First-principles data

With r²SCAN+rVV10, we obtain for C₂H₆ClCuSe [P2₁/c, no. 14] an in-plane electron effective mass of 1.7 mₑ, a m*_DOS (electrons) of 2.0 mₑ, a N_c at 300 K of 7.3e+19 cm^-3, an energy of the next conduction band above the lowest one of 0.09 eV, an effective mass of a hole (m*_h) of 14 mₑ and an in-plane hole mass of 14 mₑ.
Calculations on PaTeI2 [Cm] with r²SCAN+rVV10 yield an in-plane electron effective mass of 7.6 mₑ, a m*_DOS (electrons) of 8.4 mₑ, a N_c at 300 K of 6.1e+20 cm^-3, an energy of the next same-spin conduction band above the lowest conduction band of 0.00 eV, an energy distance to the bottom of the conduction band of opposite spin of 0.24 eV and an effective mass of a hole (m*_h) of 1.6 mₑ.
With r²SCAN+rVV10, we obtain for Tl₅InO₄ [C2/m, no. 12] an in-plane electron effective mass of 0.35 mₑ, a m*_DOS (electrons) of 0.43 mₑ, a N_c at 300 K of 7e+18 cm^-3, an energy of the next conduction band above the lowest one of 0.93 eV, an effective mass of a hole (m*_h) of 0.58 mₑ and an in-plane hole mass of 0.40 mₑ.
Calculations on LiSbAt₄ [C2/m, no. 12] with r²SCAN+rVV10 yield an in-plane electron effective mass of 0.19 mₑ, a m*_DOS (electrons) of 0.24 mₑ, a N_c at 300 K of 3e+18 cm^-3, an energy of the next conduction band above the lowest one of 0.64 eV, an effective mass of a hole (m*_h) of 0.75 mₑ and an in-plane hole mass of 0.69 mₑ.